DFT results

According to DFT (r2SCAN), Y4In5Ga2 (P2/m) has a volume of 25 Å³ per atom.
According to DFT (r2SCAN), CrZn3 (I4/mmm) has a volume of 14 Å³ per atom.
At the DFT (r2SCAN) level, CaMg3Zn8 (P3m1) shows a volume of 17 Å³ per atom.
At the DFT (r2SCAN) level, Sc3Zn2Al2 (C2/m) shows a volume of 18 Å³ per atom.
At the r2SCAN+rVV10 level, Ca5Sn3Br16 (Cm) shows a volume of 34 Å³ per atom.
At the DFT (r2SCAN) level, Y8Sn5Ge (I-4) shows a volume of 28 Å³ per atom.
According to DFT (r2SCAN), Y5Co2Sn (I4/mcm) has a volume of 25 Å³ per atom.
At the r2SCAN+U level, KCo2ScF8 (C2/m) shows a volume of 15 Å³ per atom.
At the DFT (r2SCAN) level, V3Mn2Ga2 (R-3m) shows a volume of 14 Å³ per atom.
At the r2SCAN+rVV10 level, C10H16BrN2S4Sb (P-1) shows a volume of 11 Å³ per atom.
According to DFT (r2SCAN), Rb2HPO4 (P21) has a volume of 17 Å³ per atom.
At the r2SCAN+U level, Sm2NiSnO6 (P21/c) shows a volume of 12 Å³ per atom.